Calculated properties

When Cr2TaMoC4 (Cm) is calculated with TM (remark: doubtful: it includes the strain energy of another functional's geometry), the heat of formation is -0.08 eV per atom.
We ran rev-vdW-DF2 on Au2GaPb2 (Cmc21) (remark: doubtful: it includes the strain energy of another functional's geometry) and found that its heat of formation is -0.03 eV per atom.
When Y₂TeS (P6₃/mmc, No. 194) is calculated with PET-MAD-S 1.6 (machine-learned potential), the heat of formation is -1.96 eV per atom.
When Sc₂Pd₃ZnSi₄ (P4̄m2, No. 115) is calculated with vdW-DF3-opt1, the heat of formation is -0.71 eV per atom.
We ran SevenNet-l3i5 (machine-learned potential) on Ag₃CuAl₂ (Amm2, No. 38) and found that its heat of formation is -0.09 eV per atom.
When Ti₃Co₃Al₂ (R32, No. 155) is calculated with LDA (remark: doubtful: it includes the strain energy of another functional's geometry), the heat of formation is -0.44 eV per atom.
We ran PBEsol on Zn₃GeO (Pm3̄m, No. 221) and found that its heat of formation is -0.10 eV per atom.
When Be₃Zn₃SeTe₅ (P3m1, No. 156) is calculated with HSE06, the heat of formation is -0.57 eV per atom.
When MnGa2PO8 (Cmmm) is calculated with HSE06 (remark: doubtful: it includes the strain energy of another functional's geometry), the heat of formation is -1.63 eV per atom.
When Ir₄Au₅Ni (P4/mmm, No. 123) is calculated with LDA (remark: doubtful: it includes the strain energy of another functional's geometry), the heat of formation is 0.49 eV per atom.
When Ti₂IrAl₅ (C2/m, No. 12) is calculated with PBEsol, the heat of formation is -0.41 eV per atom.
When B₆N₃As₂Sb (Cm, No. 8) is calculated with PET-MAD-S 1.6 (machine-learned potential), the heat of formation is 0.13 eV per atom.
When NbReS3Se (P3m1) is calculated with HSE06 (remark: doubtful: it includes the strain energy of another functional's geometry), the heat of formation is -0.60 eV per atom.
We ran r2SCAN on Cs₂SiF₂Br₂Cl₂ (Fmmm, No. 69) and found that its heat of formation is -2.22 eV per atom.
We ran r2SCAN on Cr₅W₄ (P3̄m1, No. 164) and found that its heat of formation is 0.21 eV per atom.
We ran TM on NbCo3Si2 (P4/mmm) (remark: doubtful: it includes the strain energy of another functional's geometry) and found that its heat of formation is -0.56 eV per atom.
When Fe5Si (P4/mmm) is calculated with MS1, the heat of formation is -0.10 eV per atom.
When Nb₂MoSe₂Te₄ (P3m1, No. 156) is calculated with r2SCAN+rVV10, the heat of formation is -0.52 eV per atom.
We ran AM05 on Y₃ScS₄ (Pm3̄m, No. 221) (remark: doubtful: it includes the strain energy of another functional's geometry) and found that its heat of formation is -1.97 eV per atom.
When MgZrIn (P4/nmm, No. 129) is calculated with PBEsol, the heat of formation is -0.16 eV per atom.
We ran SevenNet-0 (machine-learned potential) on CuGeF6 (P3) and found that its heat of formation is -1.97 eV per atom.
We ran PET-MAD-S 1.6 (machine-learned potential) on YTaPb (P4/nmm, No. 129) and found that its heat of formation is -0.25 eV per atom.
When AgAl₇ (Fm3̄m, No. 225) is calculated with HSE06 (remark: doubtful: it includes the strain energy of another functional's geometry), the heat of formation is 0.02 eV per atom.
When Al₅N₃As₂ (I4/mmm, No. 139) is calculated with r2SCAN, the heat of formation is -0.35 eV per atom.